| formula | case | theory | remark | result |
|---|---|---|---|---|
| theta-phase CuAl$_{2}$, (112)[1$\bar{1}$0] symmetric tilt GB, Cl on Al site | most stable site, one solute atom per 0.83 nm² | r2SCAN meta-GGA | - | shortest Cl-Al distance from the solute 2.29 Å; shortest Cl-Cu distance from the solute 3.03 Å; Voronoi volume of the Cl solute 19.7 Å³ |
| Cl substituting for Cu at the coincidence interface of Al-terminated θ-CuAl2(001) with TiN(001) | most stable site, solute coverage 1 atom per 0.72 nm², 1:4 coincidence cell, 0° rotation, TiN strained 0.3% and 0.3% | r2SCAN meta-GGA | an idealized interface, with no sites tried inside the TiN | shortest Cl-Al distance from the solute 2.33 Å; shortest Cl-Ti distance from the solute 2.50 Å; shortest Cl-N distance from the solute 2.83 Å; Voronoi volume of the Cl solute 17.8 Å³ |